## Ta2Zr2Ru [I4/mmm], on the lattice of Ta2Nb2Ru
DFT (PBEsol) results
resistivity from phonons at 300 K (in the basal plane): 19.74 μΩ cm
resistivity from phonons at 300 K (along c): 52.07 μΩ cm
electron-phonon coupling constant λ: 0.799
electrons' mean free path at 300 K: 3.337 nm

## TaGaAs [P4/nmm]
DFT (PBEsol) results
resistivity from phonons at 300 K (in the basal plane): 16.73 μΩ cm
resistivity from phonons at 300 K (along c): 49.22 μΩ cm
electron-phonon coupling constant λ: 0.413
electrons' mean free path at 300 K: 7.691 nm

## Ti2NAs [P6_3/mmc], in the Ti2NP lattice
r2SCAN meta-GGA results
resistivity from phonons at 300 K (in the basal plane): 22.18 μΩ cm
resistivity from phonons at 300 K (along c): 22.45 μΩ cm
electron-phonon coupling constant λ: 0.212
electrons' mean free path at 300 K: 12.49 nm

## La2NiCuGe2 [P-6m2]
r2SCAN meta-GGA results
resistivity from phonons at 300 K (in the basal plane): 24.48 μΩ cm
resistivity from phonons at 300 K (along c): 484.0 μΩ cm
electron-phonon coupling constant λ: 0.285
electrons' mean free path at 300 K: 7.991 nm

## silver gallium ditelluride (AgGaTe2) [R-3m]
DFT (PBEsol) results
resistivity from phonons at 300 K (in the basal plane): 31.57 μΩ cm
resistivity from phonons at 300 K (along c): 32.55 μΩ cm
electron-phonon coupling constant λ: 0.889
electrons' mean free path at 300 K: 3.719 nm

## HfMgB4 [P6/mmm], (1+1) SL
r2SCAN meta-GGA results
resistivity from phonons at 300 K (in the basal plane): 7.719 μΩ cm
resistivity from phonons at 300 K (along c): 6.377 μΩ cm
electron-phonon coupling constant λ: 0.211
electrons' mean free path at 300 K: 28.48 nm

## CaZrGa [P4/nmm]
r2SCAN meta-GGA results
resistivity from phonons at 300 K (in the basal plane): 38.75 μΩ cm
resistivity from phonons at 300 K (along c): 294.8 μΩ cm
electron-phonon coupling constant λ: 0.433
electrons' mean free path at 300 K: 3.994 nm

## Zn2Ga [P-3m1]
r2SCAN meta-GGA results
resistivity from phonons at 300 K (in the basal plane): 7.243 μΩ cm
resistivity from phonons at 300 K (along c): 11.79 μΩ cm
electron-phonon coupling constant λ: 0.764
electrons' mean free path at 300 K: 8.899 nm

## Ti3Nb2Au [P4/mmm]
DFT (PBEsol) results
remark: doubtful
resistivity from phonons at 300 K (in the basal plane): 53.48 μΩ cm
resistivity from phonons at 300 K (along c): 154.7 μΩ cm
electron-phonon coupling constant λ: 1.488
electrons' mean free path at 300 K: 1.159 nm

## MgTiTa [P4/nmm]
r2SCAN meta-GGA results
resistivity from phonons at 300 K (in the basal plane): 41.84 μΩ cm
resistivity from phonons at 300 K (along c): 81.43 μΩ cm
electron-phonon coupling constant λ: 0.559
electrons' mean free path at 300 K: 3.311 nm

## NbRh2Cu [P4/mmm], in the ZrRh2Cu lattice
r2SCAN meta-GGA results
resistivity from phonons at 300 K (in the basal plane): 14.73 μΩ cm
resistivity from phonons at 300 K (along c): 17.27 μΩ cm
electron-phonon coupling constant λ: 0.203
electrons' mean free path at 300 K: 16.84 nm

## Au2ZrAl [P4/mmm]
DFT (PBEsol) results
resistivity from phonons at 300 K (in the basal plane): 15.73 μΩ cm
resistivity from phonons at 300 K (along c): 27.56 μΩ cm
electron-phonon coupling constant λ: 0.603
electrons' mean free path at 300 K: 5.667 nm